Calculated properties

Q: What does rev-vdW-DF2 give for the elementary step CH$_{3}$CH$_{2}$I* ⟶ CH$_{2}$CH$_{2}$I* + H* on a Ru(0001) surface precovered with 1,5-cyclooctadiene at 1.3 nm⁻² (1.59 nm² cell, cod: 1,5-cyclooctadiene) (remark: this method missed its lab check on clean surfaces' barriers; any barrier to entering the layer is left out; the saddle is mainly another motion than the bond's breaking; a reactant or product has no intact minimum; further bonds break past the saddle)?
A: The energy of the activated complex relative to the reactant in the gas phase is -1.12 eV.

Q: What does r2SCAN+rVV10//rev-vdW-DF2 give for the splitting of surface-bound HCOOH into surface-bound CHOH and O on the molybdenum (321) surface already carrying 2.4 cyclopentadienyl ligands per square nanometer (1.67 nm² surface supercell) (remark: the same calculation in rev-vdW-DF2 missed its lab check on clean surfaces' barriers; the layer has a lower arrangement that the search missed; any barrier to entering the layer is left out)?
A: The energy of the activated complex relative to the reactant in the gas phase is -1.65 eV.

Q: What does optB88-vdW//rev-vdW-DF2 give for the dissociation of adsorbed Rh(CH$_{2}$CHCH$_{2}$)$_{3}$ into adsorbed Rh(CH$_{2}$CHCH$_{2}$)$_{2}$(CH$_{2}$CHCH) and H on Rh(100) (remark: the same calculation in rev-vdW-DF2 missed its lab check; it probably has a faster way to split)?
A: The energy of the activated complex relative to the reactant in the gas phase is -3.82 eV.

Task: estimate the optB88-vdW//rev-vdW-DF2 result for N$_{2}$H$_{4}$* → 2 NH$_{2}$* at an Ir(111) surface covered beforehand by 1.9 (EtCp) per square nanometre (1.61 nm² surface supercell) (remark: the same calculation in rev-vdW-DF2 missed its lab check on clean surfaces' barriers; any barrier to entering the layer is left out).
Answer: energy of the activated complex relative to the reactant in the gas phase -0.93 eV